Computed values

amorphous InGaZnO₄ (a-InGaZnO₄), Zn atom (neighbours O at 1.88, 1.91, 1.98 and 2.22 Å; nearest metal Zn at 2.93 Å; 3.91 Å from the defect) at interstitial H (charge +1; as a hydroxyl; nearest metals Zn at 2.5 Å, Ga at 2.5 Å, In at 2.6 Å, Zn at 2.6 Å and In at 2.9 Å) | LAK ΔSCF on r²SCAN geometries (remark: not checked against measurements; a learned potential made the glass; includes a lasting rearrangement of the glass; without the cell's charged background, about 0.2 eV higher per unit of positive charge) | Zn 2p binding energy relative to the average for zinc in the defect-free film: -0.07 eV
non-crystalline In-Ga oxide of metal composition In:Ga = 1:1, O atom (bonded to 3 In at 2.03 to 2.07 Å), defect-free, quenched sample 2 | LAK on r²SCAN geometries (remark: such values missed their lab check; a learned potential made the glass) | ¹⁷O quadrupole coupling C_Q (eQV_zz/h): 4.77 MHz
amorphous Al₂O₃ surface at a coverage of 7.2 OH per nm², O atom (in a molecule with no bond to the surface; bonded to Ru; one of 4 alike) of intact adsorbed RuO4, coverage 0.90 per nm² | r²SCAN+rVV10 (remark: one small patch, and a learned potential made the glass; the surface is metastable, as it has a lower form) | interatomic distance between bonded O and Ru atoms: 1.69 Å | height above the topmost non-hydrogen atom of the adsorbate-free surface: 0.6 Å
bare Ru(0001), reaction Ru(tmm)(CO)3 → Ru(tmm)(CO)2* + CO* (Ru(tmm)(CO)3 = tricarbonyl(trimethylenemethane)ruthenium) at a full inhibitor layer of 3-hexyne (bound by hexyne → C6H9* + ½ H2; 3.2 per nm²), less one molecule per cell,, 1.57 nm² cell, gas at 10 Pa | transition-state theory on r²SCAN+rVV10 (remark: not checked against measurements; from a constrained structure, not a true saddle; the inhibitors move aside, over an unknown barrier; the top may be a constrained point on the way into the layer; with estimated vibrations) | Arrhenius parameter Ea for the rate constant from the adsorbed state at 250 °C: 1.08 eV | log10 of the prefactor of the reaction from the adsorbed state in s⁻¹ at 250 °C: 12.8 | log10[k(250 °C)/s⁻¹] for the adsorbed precursor state reacting: 2.4 | log10 of the reverse rate constant in s⁻¹ at 250 °C: -14.7 | decadic logarithm of the reaction probability per incident molecule at 250 °C: -10.9
tetragonal Hf₀.₅Zr₀.₅O₂ (P42/nmc) whose cation sites are 6.25% Y and 3.12% Ge and whose O sites are 1.56% vacant for charge compensation, stress-free, one quasi-random Zr15Hf14Y2GeO63 cell | r²SCAN+rVV10 | effective coordination number (ECN) of Ge: 4.0 | mean bond length around Ge: 1.787 Å | effective coordination number (ECN) of O: 3.3 | mean bond length around O: 2.133 Å
Si(111), with one H on each top Si atom, etch step (*Si)SiF3 + HF(g) + NH3(g) → *SiH + NH3(g) + SiF4(g) (HF breaking the last Si-Si back bond, with NH3 as the proton's relay; once the site has reacted with 2 HF), 1.15 nm² cell | r²SCAN+rVV10 (remark: not checked against measurements) | ΔEco-ads of the two molecules prior to reaction (negative means binding): -0.95 eV | ΔE (separated reactants → separated products): -1.73 eV | reaction energy to the adsorbed products, referenced to the separated reactants, excluding desorption: -2.16 eV | co-desorption energy of the two gaseous products: 0.43 eV
OH-terminated amorphous Ta₂O₅ (4.7 OH/nm²), reaction O-H* + Ta(NMe2)5 → O-Ta(NMe2)4* + HNMe2 (first ligand exchange), 1.27 nm² cell | r²SCAN+rVV10 (remark: one patch of a glass that a learned potential made) | zero-point vibrational energy (ZPVE) correction to the adsorption energy of the reactant before it reacts: 0.01 eV | zero-point correction to ΔE_rxn, from the separated reactants to the separated products: 0.03 eV
the reaction C2H2* → 2 CH* on Si-terminated Mo5Si3(110) | harmonic transition-state theory on RPBE//rev-vdW-DF2 | log10 of the forward rate constant in s⁻¹ at 200 °C: -3.3 | log10 of the forward rate constant in s⁻¹ at 300 °C: -0.4 | log10 of the forward rate constant in s⁻¹ at 400 °C: 1.7 | log10 of the backward rate constant in site⁻¹ s⁻¹ at 300 °C and unit coverages: 0.0 | base-10 logarithm of the reactive sticking coefficient at 300 °C: -0.4
tetragonal BiNi₂Y₅ (I4/mcm, tetragonal), r2SCAN structure | r²SCAN + Boltzmann transport with a constant mean free path (remark: this method missed its lab check; the bands' parts of the mean Hall coefficient nearly cancel, so unequal scattering could change even its sign) | nH(295 K) from the magnitude of the mean Hall coefficient: 5.23 ×10²² cm⁻³ | Hall mobility per nanometre of carrier mean free path (T = 295 K): 0.395 cm² V⁻¹ s⁻¹
interstitial N at the Σ5 (210)[001] symmetric tilt grain boundary in L12 Al3Sc, 2.68 solute atoms per nm² | PBEsol + Landauer transport (remark: the same calculation in r2SCAN missed its lab check on pure metals' clean boundaries; may not be converged) | ΔRA relative to the clean boundary: 0.22 fΩ m² | areal resistance: 1.70 fΩ m² | mean reflection coefficient for electrons: 49.6 % | conductance per area from the Landauer formula: 0.2917 ×10¹⁵ S/m²
hydroxylated monoclinic HfO2(-111), with 2.3 terminal OH and 2.3 bridging OH per nm², surface O atom (bonded to H and 3 Hf; 1.1 Å below the adsorbate-free surface's top heavy atom) beside intact adsorbed acetylacetone (enol), coverage 0.76 per nm² | r²SCAN+rVV10 (remark: at best metastable, as a reacted form is lower; a bond of the surface opens) | interatomic distance between bonded O and H atoms: 0.97 Å | shortest O–Hf bond length: 2.34 Å | largest bond length d(O–Hf): 2.39 Å
Si₀.₇₅Ge₀.₂₅(001)-(2×1) with H background coverage around the reaction site, fully strained to Si (−1.0%), reaction SiHCl3(g) → SiHCl2* + Cl* (dissociative adsorption) at the two atoms of one dimer (bare Ge and bare Ge), 2.36 nm² cell | HSE06-D3(BJ)//r²SCAN+rVV10 with a ωB97M-V cluster correction (remark: r2SCAN+rVV10 missed its lab check on barriers; one random arrangement of the alloy) | activation energy with respect to the adsorbed reactant: 0.50 eV | relative energy of the transition state (zero = separated reactants): -0.03 eV | ΔE‡_rev: 1.79 eV | energetic span δE, max(Ej − Ei) with state j after state i: 0.50 eV
asymmetric 54.0° grain boundary (-2 -11 8)/(-4 -1 2) (Σ63) in CsCl-type NiAl | LAK + Landauer transport (remark: the same calculation in r2SCAN missed its lab check on pure metals' clean boundaries; may depend on the cell's size; may not be converged) | areal resistance: 0.703 fΩ m² | mean electron reflectance with the (-2 -11 8) grain as the incident side: 42.2 % | mean electron reflectance with the (-4 -1 2) grain as the incident side: 41.6 % | conductance per area from the Landauer formula: 0.5961 ×10¹⁵ S/m²
Si-doped m-ZrO₂ (P21/c), 6.25 cat% Si, clamped to the polar phase's (111) plane at -2% biaxial strain, in its own lowest orientation, one quasi-random Zr30Si2O64 cell | r²SCAN+rVV10 (remark: not checked against measurements; the monoclinic phase is strongly distorted) | shortest pseudocubic lattice parameter: 5.033 Å | intermediate pseudocubic lattice parameter: 5.193 Å | longest edge of the pseudocubic cell: 5.374 Å
CH2OH adsorbed on Mo(110) precovered with 2.7 CH2CHCH2 per nm², 1.12 nm² cell | r²SCAN+rVV10//rev-vdW-DF2 (remark: the same calculation in rev-vdW-DF2 missed its lab check on clean surfaces) | reaction energy to form it from the gases CH₄, H₂O and H₂: 0.86 eV | change in adsorbate binding energy from the clean surface (positive = weakened, negative = strengthened): 0.39 eV
clean (111) surface of copper, reaction [C4H9S]* + AlMe2(OiPr) → Me* + [C4H9S]AlMe(OiPr) (AlMe2(OiPr) = isopropoxodimethylaluminium) at a full inhibitor layer of butanethiol (bound by BuSH → C4H9S* + ½ H2; 6.1 per nm²), 1.48 nm² cell, gas at 10 Pa | transition-state theory on rev-vdW-DF2//r²SCAN+rVV10 (remark: not checked against measurements; from a constrained structure, not a true saddle; with estimated vibrations) | log10[k(250 °C)/s⁻¹] for the adsorbed precursor state reacting: -24.4
reversible dissociation of C₂H₅NO₂(aq) to C₂H₄NO₂⁻(aq) and H⁺(aq), ligand, in any protonation state: glycinate | LC-ωPBE-D3(BJ)/SMD//B3LYP-D4 with no outer waters and a literature proton hydration energy (remark: the same calculation in ωB97M-V/SMD missed its lab check; the method's mean absolute error on like measurements is 3.8 log units) | pKa (25 °C): 12.3
MeOH adsorbed on bare cubic TaN(100), distorted, coverage 0.65 per nm², intact | RPBE (remark: the same calculation in r2SCAN+rVV10 missed its lab check; the thin slab distorts; the surface is metastable, as it has a lower form) | adsorption energy E_ads (negative = exothermic): -0.46 eV
Zr–N bond cleavage in Zr(OH)₃-NHZr(OH)₃ (a cluster model of the oxidized zirconium nitride surface) by F⁻ in aqueous solution, 3 further explicit waters, etchant at 1 mol/L, a path on which the metal first binds the new group | LC-ωPBE-D3(BJ)/SMD//B3LYP-D4 (remark: this method missed its lab check; includes the metal's uptake of water; the metal may hold too few waters; forms with a further bridge, which can be much lower, were left out) | Gibbs free energy of the reactant complex relative to the separated reactants at 25 °C: -117.4 kJ mol⁻¹ | Gibbs energy of activation Δ‡G for TS1 measured from the isolated reactants (formation of the Zr-F bond, 25 °C): -100.6 kJ mol⁻¹ | G(intermediate) − G(separated reactants) at 25 °C (bond intact, new non-aqua ligand on the metal): -163.6 kJ mol⁻¹ | ΔG of TS2 vs. separated reactants (Zr–N cleavage, 25 °C): -103.3 kJ mol⁻¹ | free energy of the product complex with respect to the isolated reactants at 25 °C: -193.3 kJ mol⁻¹
one gold atom on free-standing graphene with a double vacancy whose 4 edge atoms are replaced by oxygen, at the transition state for passing through | r²SCAN+rVV10 | distance of the atom from the monolayer mid-plane: 2.25 Å | Bader charge of Au: 0.14 e | nearest-neighbour Au–C distance: 1.98 Å | energy cost of deforming the sheet: 3.63 eV
fivefold-coordinated site on the α-AlF₃ (01-12) surface, reaction Al(NH3)* + 3 F* → Al vacancy + AlF3(NH3)(g) at a top Al atom (originally bonded to 5 F), 1.92 nm² cell | rev-vdW-DF2//r²SCAN+rVV10 (remark: not checked against measurements) | etch product desorption energy: 5.35 eV
TiO₂ in the rutile structure, (001) film at -0.5% biaxial strain, space group P42/mnm, the ideal rutile cell's axes a ≤ b | r²SCAN+rVV10 (remark: this method missed its lab check; r2SCAN+rVV10 missed a lab check of how strain shifts anatase's soft mode; undoped rutile TiO2 comes out much too soft) | frequency of the a-polarised soft phonon: 123 1/cm | soft-mode wavenumber along b: 123 1/cm | frequency of the c-polarised soft phonon: 116 1/cm | relative weight of the soft mode in the phonon part of the permittivity (E ∥ a): 0.98 | fractional soft-mode contribution to ε_ion along b: 0.98 | fractional soft-mode contribution to ε_ion along c: 1
wurtzite AlN with 25% B on the cation sublattice, stress-free, one quasi-random Al36B12N48 cell | HSE06 | longitudinal sound velocity v33^D: 11.25 km s⁻¹
oxygen vacancy with incorporated hydrogen near the interface between amorphous HfO₂ and the amorphous InGaZnO₄ beneath it, 1.0 Å into the amorphous InGaZnO4 from interface 1 | HSE06 (remark: one site in one model; not checked against measurements) | energy required to remove the H atom to a free neutral atom at fixed defect charge 0: 1.69 eV
Ir at an W site in a-Ni₅₅W₄₅, mean over sites | RPBE on r²SCAN geometries (remark: the same calculation in r2SCAN missed its lab check; a learned potential made the glass; only 1 site gave a value; sites were chosen for an easy hop of the host's atom) | vacancy-assisted diffusion activation energy measured from the W self-diffusion value (difference of migration barriers, less the binding to the vacancy): -0.30 eV
diamond-cubic Ge (Fd-3m), interstitial Mn, in the lowest form on its migration path | r2SCAN (remark: this method missed its lab check) | triply degenerate eigenvalue of the elastic dipole tensor (q = +2, EF = Ev, > 0 for dilatation of the crystal): 7.3 eV
amorphous Ga-Zn oxide (Ga:Zn = 1:5), Ga atom (bonded to 4 O; 3.85 Å from the defect) at an O vacancy (charge 0; the missing O was bonded to 4 Zn; nearest metals Zn at 1.6 Å, Zn at 1.7 Å, Zn at 1.7 Å, Zn at 1.9 Å and Zn at 3.7 Å) | HSE06 on r²SCAN geometries (remark: such values missed their lab check; a learned potential made the glass) | ⁷¹Ga C_Q: 31.0 MHz
Ti-doped m-Hf₀.₅Zr₀.₅O₂ (P21/c), 9.38 cat% Ti, stress-free, one quasi-random Zr15Hf14Ti3O64 cell | r²SCAN+rVV10 | mean static k value at fixed strain: 20.2 | minimum principal static dielectric constant (clamped, constant strain): 16.0 | intermediate principal low-frequency dielectric constant at constant strain, ionic plus electronic: 21.3 | ε_max^S (static, largest principal value): 23.4
pristine iridium (111) substrate, surface Ir atom (bonded to 9 Ir, and to S of the adsorbate; 0.1 Å above the adsorbate-free surface's top heavy atom; one of 3 alike) beside reacted SF4 (split into F3S (on Ir) and F (on Ir)), coverage 0.98 per nm² | r²SCAN ΔSCF on r²SCAN+rVV10 geometries (remark: its lab check passed, but had no case like this; other products may be lower) | Ir 4f7/2 binding energy (referenced to the Fermi level, calibrated to one measured line): 60.42 eV | EB(Ir 4f7/2) − EB(substrate Ir 4f7/2): -0.39 eV | initial-state Ir 4f7/2 chemical shift referenced to the substrate signal: -0.49 eV | relaxation contribution to the Ir 4f7/2 chemical shift with respect to the substrate peak: 0.10 eV
gas-phase reaction TiCl3(OMe) → TiCl3 + OMe | CCSD(T)//PBE0-D3(BJ) (remark: not checked against measurements) | ΔH_diss(298 K) of the bond: 406.5 kJ mol⁻¹
adsorbed Au adatom on a free-standing pentagonal PdS₂ sheet one layer thick | HSE06 | thermodynamically stable charge state with the Fermi level at mid-gap: 0.00 e | stable charge state, max.: 1 e | q_min (stable charge states): -1 e
an isolated pair of neutral Sc and Nb atoms, lowest electronic state found, head-on collision, by centre-of-mass energy | scalar-relativistic ωB97M-V (remark: not checked against measurements) | closest-approach distance at 1000 eV: 0.572 Å | closest-approach distance at 3000 eV: 0.3924 Å